Al3Pd12W (P4/mmm); DFT-r2SCAN; shortest Pd–Al bond length 2.63 Å; nearest-neighbour spacing d(Pd–Pd) 2.72 Å; shortest W–Pd bond length 2.72 Å
Sc2YP3 (P-3m1); DFT-r2SCAN; shortest Sc–P bond length 2.68 Å; shortest Y–P bond length 2.80 Å